YSc₂GaN₄ in No. 6 by r2SCAN+SOC (remark: doubtful) → electron effective mass m* 0.40 m₀
MnPb₂ in No. 140 by r2SCAN → unit-cell edge length a 7.091 Å, unit-cell edge length c 5.916 Å, volumetric mass density 10.48 g cm⁻³, mean NN distance 3.000 Å, distance from lead to the closest atom in its first coordination shell 3.020 Å, maximum first-shell bond length around lead 3.813 Å
YScCTe in No. 186, keeping the YScCSe lattice by r2SCAN → density of states within about 0.2 eV of the Fermi energy 0.130 states/eV per atom
α-titanium in No. 194 by GFN1-xTB (tight binding) → lowest zone-center optical phonon frequency (negative if imaginary) 151.9 cm⁻¹
TiNbSi₄C₆ in No. 25 by HISS → Θ_D (elastic) 776.0 K
magnesium indium selenide (MgIn₂Se₄) in No. 111 by MS2 (remark: doubtful: it includes the strain energy of another functional's geometry) → ΔH_f -0.8 eV per atom
ordered Hg₀.₄Zn₀.₆Se₀.₈Te₀.₂ in No. 160 by PBEsol → C44 17.60 GPa, ν (Hill average) 0.339, longitudinal sound speed in the polycrystalline material 3.498 km/s, aggregate shear-wave velocity V_S 1.725 km/s, Θ_D (elastic) 194.6 K
HfSeTe in P3m1, at 3 GPa by LDA → density of states within about 0.2 eV of the Fermi energy 0.238 states/eV per atom, average Fermi velocity 4.025 10⁵ m/s
KGaSi in No. 187 by r2SCAN → ΔH_f -0.2 eV per atom
VGa in No. 63, +1.5% (001) biaxial strain by r2SCAN → maximum first-shell bond length around vanadium 2.886 Å, lattice strain perpendicular to the (001) planes -1.523 %
CsYTeSe in R3m by r2SCAN → volumetric mass density 4.929 g cm⁻³, mean NN distance 3.143 Å, unit-cell edge length a 4.374 Å, unit-cell edge length c 26.13 Å, average distance from the Y site to its 6 nearest neighbors 3.010 Å
CsTlO₂ in No. 166, -0.75% (0001) biaxial strain by r2SCAN → lattice strain perpendicular to the (0001) planes 0.458 %